Computed values

* InGaZnO$_{4}$ in the amorphous phase, O atom (bonded to 1 In, 1 Ga and 1 Zn at 1.80 to 2.07 Å), pristine structure from quench run 8: r2SCAN with semicore states (remark: such values missed their lab check; a learned potential made the glass) oxygen-17 quadrupolar coupling C_Q 5.45 MHz